Calculated properties

When orthorhombic RbLiI$_2$ in #63 is calculated with LDA, the formation energy per atom is -1.64 eV per atom. We ran HSE06 on MgZr2Cu in P4mm (remark: doubtful: it includes the strain energy of another functional's geometry) and found that its formation energy per atom is -0.09 eV per atom. We ran r2SCAN+D3(BJ)-ATM on tetragonal LaY$_2$Cd in #123 and found that its formation energy per atom is -0.18 eV per atom. We ran AM05 on FeIr7 in Fm-3m (remark: not the ground state) and found that its formation energy per atom is -0.01 eV per atom. We ran r2SCAN+D4 on Cs2InGaSe4 in C2 and found that its formation energy per atom is -1.12 eV per atom. We ran r2SCAN on hexagonal Co$_5$PtCu$_6$ in #189 and found that its formation energy per atom is 0.08 eV per atom. We ran r2SCAN on Ag3PSe4 in P-43m and found that its formation energy per atom is -0.10 eV per atom. When Sn2Pb2S3Se in Cm is calculated with SevenNet-l3i5 (machine-learned potential), the formation energy per atom is -0.48 eV per atom. When monoclinic MnWPt$_{10}$ in #12 is calculated with HSE06 (remark: not the ground state; doubtful), the formation energy per atom is -0.36 eV per atom. We ran r2SCAN on In3Al2AsN2P2 in Cm and found that its formation energy per atom is -0.41 eV per atom. When tetragonal Ca$_4$AsTe$_2$Cl in #139 is calculated with r2SCAN+D3(BJ), the formation energy per atom is -1.93 eV per atom. When cubic Ni$_3$Rh in #221 is calculated with RPA@PBEsol (remark: doubtful: it includes the strain energy of another functional's geometry), the formation energy per atom is 0.01 eV per atom. When orthorhombic Rb$_2$PdF$_3$Cl in #38 is calculated with r2SCAN, the formation energy per atom is -2.20 eV per atom. When tetragonal CsCaBN$_2$ in #119 is calculated with RPA@r2SCAN, the formation energy per atom is -0.48 eV per atom. When monoclinic Cs$_3$Tl$_2$InO$_6$ in #12 is calculated with r2SCAN, the formation energy per atom is -1.25 eV per atom. When tetragonal YRuRhAs$_2$ in #119 is calculated with r2SCAN, the formation energy per atom is -0.85 eV per atom.